Computed values

## Ge2Te3 (space group C2/c)
hybrid DFT (HSE06) results
calculated band gap: 0.78 eV